{"compound": "amorphous InGaZnO4", "system": "Ga atom (bonded to 4 O; to 6 O without the defect; 2.34 Å from the defect) at an O vacancy (charge +2; the missing O was bonded to 3 In and 1 Ga; nearest metals In at 2.1 Å, Ga at 2.3 Å, In at 2.5 Å, In at 3.0 Å and Ga at 3.3 Å)", "method": "LAK on r2SCAN geometries", "remark": "such values missed their lab check; a learned potential made the glass; includes a lasting rearrangement of the glass", "C_Q(⁷¹Ga) [MHz]": -20.1}
{"compound": "amorphous ternary oxide containing indium and gallium in a mole ratio of 1 to 1", "system": "Ga atom (bonded to 4 O; 2.67 Å from the defect) at an O vacancy (charge +2; the missing O was bonded to 1 In and 2 Ga; nearest metals Ga at 1.8 Å, In at 2.3 Å, Ga at 2.7 Å, Ga at 2.8 Å and In at 3.2 Å)", "method": "r2SCAN", "remark": "such values missed their lab check; a learned potential made the glass; includes a lasting rearrangement of the glass", "C_Q(⁷¹Ga) [MHz]": -25.5, "asymmetry ηQ of the quadrupole coupling tensor": 0.72}
{"compound": "amorphous In-Ga-Zn-O (In:Ga:Zn = 2:1:2)", "system": "Ga atom (bonded to 4 O; to 5 O without the defect; 1.97 Å from the defect) at an O vacancy (charge +2; the missing O was bonded to 2 In, 1 Ga and 1 Zn; nearest metals Zn at 1.9 Å, Ga at 2.0 Å, In at 2.4 Å, In at 2.6 Å and Ga at 3.3 Å)", "method": "LAK on r2SCAN geometries", "remark": "such values missed their lab check; a learned potential made the glass", "C_Q(⁷¹Ga) [MHz]": 19.7}
{"compound": "amorphous Ga-Zn oxide (Ga:Zn = 2:1)", "system": "Ga atom (bonded to 5 O; 3.36 Å from the defect) at interstitial H (charge +1; as a hydroxyl; nearest metals Ga at 2.4 Å, Zn at 2.5 Å, Zn at 2.5 Å, Ga at 2.7 Å and Ga at 2.8 Å)", "method": "LAK on r2SCAN geometries", "remark": "such values missed their lab check; a learned potential made the glass", "C_Q(⁷¹Ga) [MHz]": -7.0}